TiTa (space group Cmmm), uniaxial strain ε = -2.4% along [100] / revPBE / volume per atom 17.9 Å^3/atom